DFT results

## amorphous In-Zn-O with In:Zn = 1:2, O atom (bonded to 2 In and 2 Zn at 1.99 to 2.14 Å), defect-free, quenched sample 2
r2SCAN with semicore states results
remark: such values missed their lab check; a learned potential made the glass; the sign means little, as η is near 1
NQCC C_Q for ¹⁷O: 1.02 MHz

## otherwise H-terminated Si(001)-(2×1) with nonrebonded SB steps, reaction SnH4(g) → SnH3* + H* (dissociative adsorption) at two neighbouring atoms of a step's edge (bare Si and bare Si), 4.73 nm² cell
rev-vdW-DF2//r2SCAN+rVV10 results
remark: not checked against measurements
reactant adsorption energy (negative if bound): -0.24 eV
ΔE_rxn from the separated reactants to the product: -2.58 eV

## TiN [Fm-3m], [011] step on the (100) surface, unreconstructed, one layer high, from the vicinal (9 -1 1) surface with terraces 13.4 Å wide, lowest-energy edge termination in PBEsol at midway chemical potentials, whose least coordinated atom is N with 3 neighbours, with 0.5 more N atoms per period than the crystal and its terraces would have
PBEsol results
decrease in step formation energy per step period upon structural relaxation: 695 meV
additional missing neighbours per period along the step compared with the terraces (within 2.53 Å): 2
step-edge repeat length: 2.98 Å
step height h: 2.11 Å

## amorphous In-Ga-O with In:Ga = 1:5, In atom (with a share of the trapped electrons; neighbours O at 2.09, 2.21, 2.27 and 2.51 Å; nearest metal In at 2.77 Å; 4.6 Å from the defect) at interstitial H (charge -1; as a hydroxyl; nearest metals Ga at 2.4 Å, Ga at 2.7 Å, In at 2.7 Å, Ga at 2.9 Å and Ga at 3.6 Å)
HSE06 ΔSCF on r2SCAN geometries results
remark: not checked against measurements; a learned potential made the glass; metals trap two of the electrons, and in HSE06 such forms are almost never as stable as charge +1; includes a lasting rearrangement of the glass; without the cell's charged background, about 0.2 eV higher per unit of positive charge
In 3d core-level shift (CLS) from the mean In binding energy in the pristine film: -0.47 eV

## Mo_W in a-WSi2, mean over sites
r²SCAN results
remark: a learned potential made the glass
Bader partial charge of molybdenum: 0.24 e
volume assigned to molybdenum by Bader partitioning of the charge density: 14.7 Å^3
Mo magnetic moment: 0.0 μB
nearest-neighbor distance of Mo: 2.46 Å

## antimony–xenon neutral-atom pair in isolation, lowest electronic state found, head-on collision, by centre-of-mass energy
scalar-relativistic Hartree-Fock results
remark: not checked against measurements
r_min(E = 1 eV): 3.090 Å
r_min(E = 3 eV): 2.595 Å
r_min(E = 10 eV): 2.041 Å
r_min(E = 30 eV): 1.684 Å
r_min(E = 100 eV): 1.317 Å
r_min(E = 300 eV): 1.026 Å

## CO2(ads) → CO(ads) + O(ads) on the Mo(111) surface
rev-vdW-DF2 results
O-C separation at the saddle point for the dissociating bond: 1.57 Å
magnitude of the TS imaginary frequency with the slab atoms held fixed: 222 cm^-1
q_Bader(ads) at the TS: -1.68 e
zero-point energy contribution to the forward activation barrier: -0.07 eV

## the gas-phase dissociation InH3(AsH3)⁻ → InH3⁻ + AsH3
ωB97M-V//ωB97X-D3(BJ) results
remark: not checked against measurements
dissociation energy at 0 K: 0.05 eV

## (3-aminopropyl)triethoxysilane adsorbed on bare Ru(0001), coverage 0.63 per nm², intact
vdW-DF2 results
remark: the same calculation in r2SCAN+rVV10 missed its lab check
adsorbate binding energy E_b (more negative = stronger binding): -1.63 eV

## gas-phase formation of Zr(SiH3)Cl3 and SiH3Cl from ZrCl4 and Si2H6 by silylation
ωB97M-V//ωB97X-D3(BJ) results
remark: not checked against measurements
ΔH_rxn at 298 K: 106.0 kJ/mol
reaction Gibbs free energy (T = 100 °C, p = 1 bar): 99.2 kJ/mol
reaction Gibbs free energy (T = 200 °C, p = 1 bar): 98.1 kJ/mol
reaction Gibbs free energy (T = 300 °C, p = 1 bar): 97.1 kJ/mol
reaction Gibbs free energy (T = 400 °C, p = 1 bar): 96.1 kJ/mol

## the aqueous oxidation of the Ge-Si bond of GeH2(SiH3)-SiH3 (a cluster model of SiGe) by H2O2 with F⁻, 3 further explicit waters, etchant at 1 mol/L, its parts already together, multistep oxidation
LC-ωPBE-D3(BJ)/SMD//B3LYP-D4 results
remark: this method missed its lab check; ωB97M-V's barriers for Ge and SiGe are far above those from measured etch rates
Gibbs free energy barrier at 25 °C (largest rise from the reactants or any preceding minimum): 136.4 kJ/mol
base-10 logarithm of the per-bond Eyring rate in s⁻¹ at 25 °C and a pre-associated etchant concentration of 1 mol L⁻¹: -11.1

## clean wurtzite ZnO(10-10) surface, reaction Zn* + 2 HCl(g) + CO(g) → Zn vacancy holding 2 H + ZnCl2(CO)(g) at a top Zn atom (originally bonded to 3 O), 1.34 nm² cell
RPBE//r2SCAN+rVV10 results
remark: not checked against measurements
overall reaction energy per atom removed: -1.62 eV

## alpha-quartz SiO2, Ag in an interstitial position (Ag_i), charge +1, atom: O with 2 Si at 1.65 Å and 1 Ag at 2.23 Å, 2.2 Å from the defect
HSE06 ΔSCF on r2SCAN geometries results
remark: such values missed their lab check
O 1s BE shift vs. pristine crystal: 1.33 eV

## H-terminated Ge0.875Sn0.125(001)-(2×1) apart from the reaction site, pseudomorphically strained to Ge (−1.9%), reaction SiHCl3(g) → SiHCl2* + Cl* (dissociative adsorption) at the two atoms of one dimer (bare Ge and bare Ge), 2.56 nm² cell
transition-state theory on RPBE//r2SCAN+rVV10 results
remark: r2SCAN+rVV10 missed its lab check on barriers; a barrierless path may exist; one random arrangement of the alloy
log10 r (r in s⁻¹ per free site), from the gas phase at 1 Torr and 300 °C: -6.5
log10 r (r in s⁻¹ per free site), from the gas phase at 1 Torr and 400 °C: -5.4
log10 r (r in s⁻¹ per free site), from the gas phase at 1 Torr and 500 °C: -4.6

## amorphous In-Ga-Zn oxide (In:Ga:Zn = 4:2:3), O atom (bonded to 1 In, 1 Ga and 1 Zn at 1.83 to 2.03 Å), defect-free, quenched sample 4
HSE06 on r2SCAN geometries results
remark: such values missed their lab check; a learned potential made the glass
NQCC C_Q for ¹⁷O: 4.29 MHz

## cristobalite-like GeSe2 [I-42d], Mg atom occupying a Ge lattice site (MgGe)
r2SCAN+rVV10 with HSE06 band edges results
remark: a further charge may be stable
maximum stable charge state, q_max: 0.00 e
lowest stable net charge: -2 e

## gaseous NiCl⁻, triplet, anion of: nickel monochloride
ωB97M-V//ωB97X-D3(BJ) results
remark: the singlet is spin-contaminated, so the true gap is probably about twice this; a ground state's spin is unsure
E(singlet) − E(triplet): 0.18 eV

## amorphous HfO2 with 6.7 OH/nm², reaction [C2H5O]* + Hf(OtBu)4 → OtBu* + [C2H5O]Hf(OtBu)3 (Hf(OtBu)4 = tetrakis(tert-butoxo)hafnium) at a full inhibitor layer of ethanol (bound by EtOH + OH* → C2H5O* + H2O; 5.9 per nm²), 1.19 nm² cell
rev-vdW-DF2//r2SCAN+rVV10 results
remark: not checked against measurements; one patch of a glass that a learned potential made; the separated products may be too high
net reaction energy with reactants and products at infinite separation: 0.59 eV

## D022 TiAl3, D022 structure
HSE06 results
remark: not checked against measurements
A_FS (sum of spin-up and spin-down): 21.2 Å⁻²
average Fermi velocity: 6.83 ×10⁵ m/s
DOS at E_F: 0.324 states/(eV atom)

## PH2(ads) → PH(ads) + H(ads) on the Rh(211) surface
RPBE//rev-vdW-DF2 results
remark: no saddle, as the path falls straight to the products
barrier along the proposed path, relative to the adsorbed reactant: 0.40 eV

## amorphous In-Zn-O with In:Zn = 1:3, Zn atom (neighbours O at 1.94, 1.96 and 2.10 Å; H at 1.57 Å; nearest metal Zn at 2.82 Å; 1.57 Å from the defect) at an O vacancy holding one H (charge -1; as H on metal; the missing O was bonded to 1 In and 3 Zn; nearest metals In at 1.4 Å, Zn at 1.8 Å, Zn at 2.1 Å, Zn at 2.7 Å and Zn at 3.3 Å)
HSE06 on r2SCAN geometries results
remark: such values missed their lab check; a learned potential made the glass; it may ionize in a larger cell; metals trap two of the electrons, and in HSE06 such forms are almost never as stable as charge +1; the sign means little, as η is near 1
⁶⁷Zn NMR quadrupolar coupling parameter C_Q: -27.4 MHz
asymmetry η_Q of the quadrupole coupling tensor: 0.95

## gas-phase MoO2Br2···SiH3NHSiH3 prereaction complex leading to MoO(N(SiH3)2)(OH)Br2, singlet; second reactant: a molecular model of an imide bridge; surface modeled: silicon nitride
ωB97X-D3(BJ) results
S_rel (298 K, 1 bar, separated reactants as zero): -195.7 J/(mol K)
Hirshfeld group charge Q of the atoms originating from the first reactant: -0.17 e

## amorphous InGaZnO4, Ga atom (bonded to 4 O; 3.44 Å from the defect) at interstitial H (charge -1; as a hydroxyl; nearest metals Zn at 2.5 Å, Zn at 2.6 Å, In at 2.6 Å, In at 2.8 Å and Ga at 2.9 Å)
LAK on r2SCAN geometries results
remark: such values missed their lab check; a learned potential made the glass; metals trap two of the electrons, and in HSE06 such forms are almost never as stable as charge +1; includes a lasting rearrangement of the glass
⁷¹Ga quadrupolar coupling constant C_Q: -13.8 MHz

## HF-induced splitting of Ga(OH)2(H2O)-SbH2 (GaSb model cluster) at its Ga–Sb bond under aqueous conditions, 3 further explicit waters, etchant at 1 mol/L, a path on which the metal first binds the new group
PBE0-D3(BJ)/SMD//B3LYP-D4 results
remark: this method missed its lab check; includes the metal's uptake of water; the metal may hold too few waters
relative free energy of the product complex (PC) at 25 °C, with the sum of the isolated reactants set to zero: 1.6 kJ/mol

## reaction W((CH3)3CN)2* → W(CH3C(CH2)(CH3)N)((CH3)3CN)* + H* on W(110)
r2SCAN+rVV10//rev-vdW-DF2 results
remark: the same calculation in rev-vdW-DF2 missed its lab check
activation energy from the adsorbed reactant: 0.50 eV

## near-interface N-Ga3 dangling bond for Al2O3 on GaN(0001), 1.1 Å into the GaN from interface 2, the N face, (000-1), of GaN against Al2O3, total charge +1, reaction: among the atoms of N-H + H on an anion, a step that breaks N-H, Al-O, Al-O, Al-O and O-H and forms N-H, Al-O, O-Al, Al-O and O-H
HISS + transition-state theory with a kT/h prefactor results
remark: one path at one site in one model; a more direct path may be much lower; not checked against measurements
decadic logarithm of the forward rate constant in 1/s, corrected for zero-point energy, at 125 °C: 0.0
decadic logarithm of the forward rate constant in 1/s, corrected for zero-point energy, at 400 °C: 5.5
base-10 logarithm of the reverse rate constant (s⁻¹) including zero-point energy at 125 °C: -3.4
base-10 logarithm of the reverse rate constant (s⁻¹) including zero-point energy at 400 °C: 3.5

## a bilayer of α-In2Se3 (fourfold side down) on α-In2Se3 (fourfold side up) sliding from AcBbA BcCaB to AcBbA CaAbC stacking, at +2% biaxial strain, sites lettered from the bottom, anions in capitals
r2SCAN+rVV10 results
remark: this method missed its lab check; a layer's own planes slip at some shifts, so it may keep its form only by symmetry
Frenkel–Kontorova soliton width for a shear wall: 3.41 nm

## rutile TiO2 with 2 Ga_Ti and 1 V_O per 8-f.u. cell, lowest arrangement found, (101) film clamped to the lattice of IrO2, space group P1, the ideal rutile cell's axes
PBEsol results
remark: the same calculation in r2SCAN+rVV10 missed its lab check; for one orientation of the dopants; r2SCAN+rVV10 missed a lab check of how strain shifts anatase's soft mode; undoped rutile TiO2 comes out much too soft
soft-mode frequency (E ∥ a): 65 cm^-1
soft TO mode frequency for E ∥ b: 65 cm^-1
c-axis soft-mode frequency: 134 cm^-1
soft-mode share of the a-axis lattice permittivity: 0.28
soft-mode fraction of the ionic dielectric constant along b: 0.19
soft-mode fraction of the ionic dielectric constant along c: 0.22

## Rh self-diffusion along the coherent interface of Rh(111) with Ru(0001), matched at 1:1 surface cells, rotated by 0°, Ru strained by -0.6% and -0.6%
RPBE results
remark: the same calculation in r2SCAN missed its lab check; an idealized interface
energy required to form a Rh vacancy: 1.68 eV
Rh self-interstitial formation energy: 5.83 eV

## gaseous SnF2(OH), name: difluoro(hydroxo)tin
ωB97X-D3(BJ) results
center-to-ligand Sn-F separation: 1.914 Å
Sn–O interatomic distance: 1.955 Å
fluorine–tin–fluorine angle: 106 degrees
smallest F–Sn–O bond angle: 105 degrees
largest angle subtended at Sn by F and O: 106 degrees

## a free-standing (01-11) film of 8 cation layers cut from hexagonal (P-3m1) La2O3, indexed on a 3.9 × 3.9 × 6.1 Å cell, bare
r2SCAN+rVV10 results
remark: not checked against measurements
mean effective coordination number CN_eff for cation plane 1 from the top surface and its counterpart from the bottom surface: 5.0
mean effective coordination number CN_eff for cation plane 2 from the top surface and its counterpart from the bottom surface: 6.1
mean effective coordination number CN_eff for cation plane 3 from the top surface and its counterpart from the bottom surface: 5.8
mean effective coordination number CN_eff for cation plane 4 from the top surface and its counterpart from the bottom surface: 6.0

## Al3Zr [Pm-3m], 0.2 at.% excess Al
PBEsol + transition-state theory with r2SCAN vibrations results
remark: the same calculation in r2SCAN missed its lab check on diffusion in compounds; a lower path may exist
local Arrhenius slope −k_B ∂ln D/∂(1/T) at 300 °C for net-transport, non-tracer D of whole formula units: 3.33 eV
log10[D_f.u. (cm² s⁻¹)] for net mass transport of complete formula units, not tracer diffusion, at 100 °C: -45.0
log10[D_f.u. (cm² s⁻¹)] for net mass transport of complete formula units, not tracer diffusion, at 300 °C: -29.4
log10[D_f.u. (cm² s⁻¹)] for net mass transport of complete formula units, not tracer diffusion, at 400 °C: -25.0